DFT results

alpha-quartz silica [P3221, No. 154], point defect Cr_{Si}, charge -1, spin 3/2, about C2 symmetry, nucleus: O with 2 Si at 1.60 to 1.63 Å, 3.62 Å from the atom with the most spin, mean of 2 alike by HSE06 hybrid DFT => isotropic ¹⁷O HFCC -0.72 MHz, anisotropic ¹⁷O hyperfine coupling constant b (A∥ = a + 2b) -0.24 MHz, ¹⁷O nuclear quadrupole coupling e²Qq/h -5.59 MHz, asymmetry parameter η 0.12, Voronoi atomic spin population ρ 0.001 electrons, p-projected spin magnetization within the atom's PAW sphere 0.001 electrons